First-principles data

H/Si(100)-(2×1) at one H per dimer atom, reaction HfCp2Me2 → Hf(C5H5)2Me* + Me* (opening one of the surface's Si-Si bonds; HfCp2Me2 = bis(cyclopentadienyl)dimethylhafnium), 1.18 nm² supercell; r²SCAN+rVV10; length of the new Hf-Si bond in the product: 2.87 Å; length of the new C-Si bond in the product: 1.87 Å